* Bi2Se3/PbI2 vdW heterojunction: HSE06 with a spin-orbit shift calculated Eg(PbI2) 2.450 eV, calculated Eg(Bi2Se3) 0.792 eV
* tetragonal Ca8AuSb5 (I-4), recoil-free γ-ray resonance absorption by gold-197: r2SCAN+rVV10 gold quadrupole splitting Δ -0.45 mm/s, electric field gradient Vzz at Au -4.22 ×10²¹ V/m², quadrupole asymmetry parameter for gold 0.00
* orthorhombic Hf2Fe2Al (Cmmm): r2SCAN meta-GGA TC 796 K, mean-field ordering temperature 1330 K, paramagnetic Curie temperature θp 1330 K, magnon bandwidth 828 meV, spin stiffness D 446 meV Å², Aex 7.0 pJ/m
* cubic EuIrP (P213): r2SCAN meta-GGA electric field gradient Vzz at Eu -0.31 ×10²¹ V/m², abs(CQ) for Eu 6.77 MHz, highest NQR transition frequency for Eu 2.03 MHz, electric field gradient Vzz at Ir 34.2 ×10²¹ V/m², quadrupole asymmetry parameter for iridium 0.00
* orthorhombic Cr3Mn (Immm): r2SCAN meta-GGA (remark: elastically unstable) C23 10.2 GPa
* triclinic C14H18N4O4S2 (P-1): r2SCAN+rVV10 shifted to the HSE06 gap Abbe number (νd) 9.2
* Cs3AuHCl (P21/m): r2SCAN+rVV10 electric field gradient Vzz at Au 0.65 ×10²¹ V/m², quadrupole asymmetry parameter for gold 0.89, abs(CQ) for Au 8.65 MHz, highest NQR transition frequency for Au 4.86 MHz
* tetragonal Ti2Co2Zn (P4/mbm): r2SCAN meta-GGA paramagnetic Curie temperature θp 120 K
* tetragonal YSnSe (I4/mmm): r2SCAN+rVV10 VLT (10 nm film) 46 %
* Ga(010) on rutile-structured TiO2(110): r2SCAN+rVV10 (remark: this method failed a lab check: a work of adhesion's change between two substrates) ideal work of separation (W_sep) 0.71 J/m2, adhesion energy Wad (capped at twice the metal's surface energy) 0.71 J/m2
* L10 NiPt: r2SCAN with spin–orbit coupling magnetocrystalline anisotropy constant 3.22 MJ/m³, magnetocrystalline anisotropy (MCA) 0.53 meV per magnetic atom, magnetic anisotropy field HK 14 T
* theta-alumina, Hf_Al–V_O complex: PBE0 (+1/0) donor level above the valence band 4.91 eV, (0/−1) acceptor level above the valence band 6.05 eV
* trigonal W2MoTe4Se2 (P3m1), holes: HSE06 with spin–orbit coupling thermoelectric power (TEP) at room temperature with doping of 1e+21 per cubic centimetre 21 uV/K
* tetragonal Rh2UO6 (P42/mnm): HSE06 with spin–orbit coupling (remark: The electrons are so heavy that they may hop rather than move in bands, which the calculation assumes) thermoelectric power of the undoped crystal parallel to the a axis at 900 K 720 uV/K, thermopower S (undoped, c direction, 900 K) 1159 uV/K
* orthorhombic V6Mn5Fe (Immm): r2SCAN with spin–orbit coupling orbital magnetic moment of iron with spins along c 0.041 μB, m_orb(Fe) for M ∥ a 0.041 μB
* hexagonal ErIr3B2 (P6/mmm): HSE06 hybrid DFT undoped Seebeck coefficient at room temperature -4 uV/K, undoped Seebeck coefficient at 600 K -9 uV/K, undoped Seebeck coefficient at 900 K -14 uV/K
* monoclinic SbP5 (Cm): r2SCAN+rVV10 single-axis rms displacement u_rms (Sb, 298 K) 0.137 angstrom, single-axis rms displacement u_rms (P, 298 K) 0.123 angstrom
* rhombohedral Y2AuAl6Ge4 (R-3m): r2SCAN meta-GGA electric field gradient Vzz at Au 8.36 ×10²¹ V/m², quadrupole asymmetry parameter for gold 0.00, abs(CQ) for Au 111 MHz, highest NQR transition frequency for Au 55.3 MHz
* trirutile zinc tantalate, Cl_O, Wyckoff 4f, x = 0.31, y = 0.31, z = 0, most favourable chemical potentials for this defect: r2SCAN with HSE06 band edges (remark: further charges may be stable) formation energy with the Fermi level at midgap 0.87 eV
* Zr4IrN2 (Cmcm), 193Ir Mössbauer spectrum: r2SCAN meta-GGA iridium quadrupole splitting Δ 5.67 mm/s, electric field gradient Vzz at Ir 35.1 ×10²¹ V/m², quadrupole asymmetry parameter for iridium 0.54
* La2IrSn8 (P4/mmm): r2SCAN meta-GGA abs(CQ) for Ir 95.5 MHz, highest NQR transition frequency for Ir 47.8 MHz
* orthorhombic NbCrGe (Pnma): r2SCAN with spin–orbit coupling magnetocrystalline anisotropy constant 0.088 MJ/m³, magnetocrystalline anisotropy (MCA) 0.025 meV per magnetic atom
* triclinic RbAu(SO4)2 (P-1), calculated at 300 K: r2SCAN meta-GGA median group velocity of heat-carrying phonons along the direction of lowest thermal conductivity 0.97 km/s
* rhombohedral KNpTe2 (R-3m): r2SCAN+rVV10 shifted to the HSE06 gap α_dir(589 nm) 13 per μm